Simulation summary

Task: estimate the r²SCAN result for TaMnFeGe (tantalum manganese iron germanide) (F4̄3m).
Answer: rms displacement along one axis at 298 K (Ta) 0.049 Å, rms displacement along one axis at 298 K (Mn) 0.053 Å, rms displacement along one axis at 298 K (Fe) 0.055 Å and rms displacement along one axis at 298 K (Ge) 0.059 Å

Q: What does r2SCAN+rVV10 give for rock-salt SrS (Fm3̄m)?
A: The rms displacement along one axis at 298 K (Sr) is 0.090 Å and the rms displacement along one axis at 298 K (S) is 0.092 Å.

Task: estimate the r²SCAN result for TiRuP (titanium ruthenium phosphide) (P6̄2m).
Answer: rms displacement along one axis at 298 K (Ti) 0.073 Å, rms displacement along one axis at 298 K (Ru) 0.072 Å and rms displacement along one axis at 298 K (P) 0.069 Å

Q: What does r²SCAN give for intermetallic Zr₅Sn₃ (P6₃/mcm)?
A: The rms displacement along one axis at 298 K (Zr) is 0.075 Å and the rms displacement along one axis at 298 K (Sn) is 0.073 Å.

Task: estimate the r2SCAN+rVV10 result for PtN₂Se₂ (C2/m).
Answer: rms displacement along one axis at 298 K (Pt) 0.077 Å, rms displacement along one axis at 298 K (N) 0.316 Å and rms displacement along one axis at 298 K (Se) 0.086 Å

Q: What does r2SCAN+rVV10 give for Cs₂PbCl₆ (cesium lead chloride) (Fm3̄m)?
A: The rms displacement along one axis at 298 K (Cs) is 0.163 Å, the rms displacement along one axis at 298 K (Pb) is 0.133 Å and the rms displacement along one axis at 298 K (Cl) is 0.164 Å.

Q: What does r2SCAN+rVV10 give for Ba2YAlS5 (Cmc21)?
A: The rms displacement along one axis at 298 K (Ba) is 0.103 Å, the rms displacement along one axis at 298 K (Y) is 0.091 Å, the rms displacement along one axis at 298 K (Al) is 0.099 Å and the rms displacement along one axis at 298 K (S) is 0.101 Å.

Q: What does r2SCAN+rVV10 give for KZnAs (P-6m2)?
A: The rms displacement along one axis at 298 K (K) is 0.135 Å, the rms displacement along one axis at 298 K (Zn) is 0.106 Å and the rms displacement along one axis at 298 K (As) is 0.116 Å.

Q: What does r2SCAN+rVV10 give for Ba3MnS5 (I4/mcm)?
A: The rms displacement along one axis at 298 K (Ba) is 0.111 Å, the rms displacement along one axis at 298 K (Mn) is 0.098 Å and the rms displacement along one axis at 298 K (S) is 0.125 Å.

Task: estimate the r2SCAN+rVV10 result for Sr3P2 (Ia-3).
Answer: rms displacement along one axis at 298 K (Sr) 0.112 Å and rms displacement along one axis at 298 K (P) 0.112 Å

Task: estimate the r2SCAN+rVV10 result for CaPo (Fm3̄m).
Answer: rms displacement along one axis at 298 K (Ca) 0.118 Å and rms displacement along one axis at 298 K (Po) 0.107 Å

Task: estimate the r2SCAN+rVV10 result for GeP₂ (Pbam).
Answer: rms displacement along one axis at 298 K (Ge) 0.099 Å and rms displacement along one axis at 298 K (P) 0.103 Å

Q: What does r²SCAN give for intermetallic La₂MgNi₂ (P4/mbm)?
A: The rms displacement along one axis at 298 K (La) is 0.109 Å, the rms displacement along one axis at 298 K (Mg) is 0.124 Å and the rms displacement along one axis at 298 K (Ni) is 0.147 Å.

Task: estimate the r²SCAN result for ordered ZnSe₀.₅S₀.₅ (R3m).
Answer: rms displacement along one axis at 298 K (Zn) 0.108 Å, rms displacement along one axis at 298 K (Se) 0.094 Å and rms displacement along one axis at 298 K (S) 0.093 Å

Q: What does r²SCAN give for Cs2LiY(BH4)6 (Fm-3)?
A: The rms displacement along one axis at 298 K (Cs) is 0.195 Å, the rms displacement along one axis at 298 K (Li) is 0.317 Å, the rms displacement along one axis at 298 K (Y) is 0.119 Å, the rms displacement along one axis at 298 K (B) is 0.152 Å and the rms displacement along one axis at 298 K (H) is 0.213 Å.

Task: estimate the r²SCAN result for YScO₂Te (P2₁/m).
Answer: rms displacement along one axis at 298 K (Y) 0.074 Å, rms displacement along one axis at 298 K (Sc) 0.079 Å, rms displacement along one axis at 298 K (O) 0.081 Å and rms displacement along one axis at 298 K (Te) 0.091 Å